{"formula": "dehydrated amorphous SiO2 with strained, exposed Si sites and 1.4 free OH/nm²", "case": "surface Si atom (bonded to H and 3 O; 1.3 Å below the adsorbate-free surface's top heavy atom) beside reacted SiHCl3 (split into Cl3Si (on O) and H (on Si)), at a coverage of 0.69/nm²", "xc": "PBEsol ΔSCF on r2SCAN+rVV10 geometries", "remark": "its lab check passed, but had no case like this; one small patch, and a learned potential made the glass; the surface is metastable, as it has a lower form; other products may be lower", "Si 2p3/2 core-electron binding energy (CEBE) from the adsorbate-free substrate's vacuum level on a scale anchored to one measured line [eV]": 108.13, "E_B(Si 2p3/2) − E_B(substrate Si 2p3/2) [eV]": -0.44}
{"formula": "bare C54-TiSi2(001)", "case": "surface Si atom (bonded to 2 Si and 3 Ti, and to N of the adsorbate; level with the adsorbate-free surface's top heavy atom; one of 2 alike) beside intact adsorbed N2O, coverage 0.64 per nm²", "xc": "RPBE ΔSCF on r2SCAN+rVV10 geometries", "remark": "its lab check passed, but had no case like this; the thin slab distorts; the surface is metastable, as it has a lower form; at best metastable, as a reacted form is lower", "Si 2p3/2 binding energy (referenced to the Fermi level, calibrated to one measured line) [eV]": 99.56, "E_B(Si 2p3/2) − E_B(substrate Si 2p3/2) [eV]": 0.48}
{"formula": "bare Si(100), with buckled dimers (p(2×2))", "case": "surface Si atom (bonded to 3 Si, and to O of the adsorbate; 0.5 Å below the adsorbate-free surface's top heavy atom) beside intact adsorbed Mo(CO)6, coverage 0.85 per nm²", "xc": "r2SCAN ΔSCF on r2SCAN+rVV10 geometries", "remark": "its lab check passed, but had no case like this; at best metastable, as a reacted form is lower", "Si 2p3/2 core-electron binding energy (CEBE) from the adsorbate-free substrate's vacuum level on a scale anchored to one measured line [eV]": 104.89, "E_B(Si 2p3/2) − E_B(substrate Si 2p3/2) [eV]": 0.65, "initial-state contribution to the Si 2p3/2 core-level shift relative to the substrate peak [eV]": 0.56, "Si 2p3/2 final-state shift vs. the substrate line [eV]": 0.09}
{"formula": "pristine Rh(111)", "case": "Si atom (bonded to 3 Rh of the surface) of the adsorbed product of the step SiH3* → SiH2* + H* (earlier: SiH4 dissociates at its bond to H), at a coverage of 1.01/nm²", "xc": "r2SCAN ΔSCF on r2SCAN+rVV10 geometries", "remark": "its lab check passed, but had no case like this; two H had left the Si atom beforehand, which the equation doesn't show; the product may have lower forms", "Si 2p3/2 binding energy (referenced to the Fermi level, calibrated to one measured line) [eV]": 98.59}
{"formula": "bare Si0.5Ge0.5(100), with buckled dimers (p(2×2))", "case": "surface Si atom (bonded to 2 Si and Ge, and to I of the adsorbate; 0.6 Å below the adsorbate-free surface's top heavy atom) beside reacted SiH2I2 (split into H2ISi (on Ge and Si) and I (on Si)), coverage 0.82 per nm²", "xc": "PBEsol ΔSCF on r2SCAN+rVV10 geometries", "remark": "its lab check passed, but had no case like this; one random arrangement of the alloy; other products may be lower", "Si 2p3/2 core-electron binding energy (CEBE) from the adsorbate-free substrate's vacuum level on a scale anchored to one measured line [eV]": 104.89, "E_B(Si 2p3/2) − E_B(substrate Si 2p3/2) [eV]": 0.60}
{"formula": "bare NiSi (010) substrate (Pnma axes, b < a, c)", "case": "Si atom (in Cl4Si2; bonded to 2 Cl and Si, and to Si of the surface) of reacted Si2Cl6 (split into Cl4Si2 (on Ni and Si) and 2 × Cl (on Si)), at a coverage of 0.89/nm²", "xc": "RPBE ΔSCF on r2SCAN+rVV10 geometries", "remark": "its lab check passed, but had no case like this; the thin slab distorts; the surface is metastable, as it has a lower form; other products may be lower", "Si 2p3/2 binding energy (referenced to the Fermi level, calibrated to one measured line) [eV]": 100.88, "E_B(Si 2p3/2) − E_B(substrate Si 2p3/2) [eV]": 1.20}
{"formula": "gaseous chlorosilane (SiH3Cl)", "case": "Si atom (bonded to 3 H and Cl), isolated molecule", "xc": "PBEsol ΔSCF on r2SCAN+rVV10 geometries", "vacuum-referenced Si 2p3/2 core-level binding energy calibrated against one experimental peak [eV]": 107.99, "Si 2p3/2 BE shift from Si with 4 bonded H neighbors in SiH4 vapor [eV]": 0.89}
{"formula": "adsorbate-free (111) surface of CoSi2 with Si/Co/Si as its top three atomic layers", "case": "surface Si atom (bonded to 3 Co, and to O of the adsorbate; 0.1 Å above the adsorbate-free surface's top heavy atom) beside intact adsorbed SiMe3(OMe), at a coverage of 0.91/nm²", "xc": "PBEsol ΔSCF on r2SCAN+rVV10 geometries", "remark": "its lab check passed, but had no case like this", "Si 2p3/2 binding energy (referenced to the Fermi level, calibrated to one measured line) [eV]": 99.70, "E_B(Si 2p3/2) − E_B(substrate Si 2p3/2) [eV]": 0.12}
{"formula": "clean monoclinic HfO2(-111) slab", "case": "Si atom (in C4H12NSi; bonded to 2 H and N, and to O of the surface) of reacted SiH2(NHtBu)2 (split into C4H12NSi (on Hf and O) and C4H10N (on Hf)), at a coverage of 0.76/nm²", "xc": "PBEsol ΔSCF on r2SCAN+rVV10 geometries", "remark": "its lab check passed, but had no case like this; other products may be lower", "Si 2p3/2 core-electron binding energy (CEBE) from the adsorbate-free substrate's vacuum level on a scale anchored to one measured line [eV]": 107.04}
{"formula": "hydroxylated α-Al2O3 (0001) facet with bridge-bonded OH at a surface concentration of 15.3/nm²", "case": "Si atom (in H2ISi; bonded to 2 H and I, and to O of the surface) of the adsorbed product of the step O-H* + SiH2I2 → O-SiH2I* + HI, at a coverage of 0.73/nm²", "xc": "PBEsol ΔSCF on r2SCAN+rVV10 geometries", "remark": "its lab check passed, but had no case like this; the product may have lower forms", "Si 2p3/2 core-electron binding energy (CEBE) from the adsorbate-free substrate's vacuum level on a scale anchored to one measured line [eV]": 105.77}
{"formula": "pristine W(110)", "case": "Si atom (in Cl2HSi; bonded to H and 2 Cl, and to 4 W of the surface) of reacted SiHCl3 (split into Cl2HSi (on W) and Cl (on W)), at a coverage of 0.88/nm²", "xc": "r2SCAN ΔSCF on r2SCAN+rVV10 geometries", "remark": "its lab check passed, but had no case like this; other products may be lower", "Si 2p3/2 binding energy (referenced to the Fermi level, calibrated to one measured line) [eV]": 100.57}
{"formula": "NH2/NH-terminated a-Si3N4 (4.3 NH2 nm⁻², 4.3 NH nm⁻²)", "case": "surface Si atom (bonded to 4 N, and to N of the adsorbate; 1.6 Å below the adsorbate-free surface's top heavy atom) beside the adsorbed product of the step N-H* + Hf(NMe2)4 → N-Hf(NMe2)3* + HNMe2, at a coverage of 0.86/nm²", "xc": "r2SCAN ΔSCF on r2SCAN+rVV10 geometries", "remark": "its lab check passed, but had no case like this; one small patch, and a learned potential made the glass; the surface is metastable, as it has a lower form; the product may have lower forms", "Si 2p3/2 core-electron binding energy (CEBE) from the adsorbate-free substrate's vacuum level on a scale anchored to one measured line [eV]": 105.28, "E_B(Si 2p3/2) − E_B(substrate Si 2p3/2) [eV]": 0.04, "initial-state contribution to the Si 2p3/2 core-level shift relative to the substrate peak [eV]": 0.18, "Si 2p3/2 final-state shift vs. the substrate line [eV]": -0.14}
{"formula": "Ru(0001) surface with a 1/4 ML p(2×2) oxygen adlayer in hcp hollow sites", "case": "Si atom (in C3H9Si; bonded to 3 C, and to O of the surface) of the adsorbed product of the step SiMe3(NMe2) → SiMe3* + NMe2*, at a coverage of 0.99/nm²", "xc": "PBEsol ΔSCF on r2SCAN+rVV10 geometries", "remark": "its lab check passed, but had no case like this; the product may have lower forms", "Si 2p3/2 binding energy (referenced to the Fermi level, calibrated to one measured line) [eV]": 100.67}